DFT results

Calculations on an ordered alloy with S on 1 of 16 W sites in W [Im-3m] (neutral W15S cell of symmetry P4mm, in tension along [100], other stresses relaxed) with r²SCAN (remark: the cell distorts with no load, and only one orientation of that was followed) yield a length of the most stretched W–W bond at 10% tensile strain of 3.543 angstrom, a length of the most stretched W–W bond at 11.2% tensile strain of 3.619 angstrom, a length of the most stretched W–W bond at 12.5% tensile strain of 3.701 angstrom, a length of the most stretched W–W bond at 15% tensile strain of 3.856 angstrom, a length of the most stretched W–W bond at 17.5% tensile strain of 3.978 angstrom and a length of the most stretched W–W bond at 20% tensile strain of 4.067 angstrom.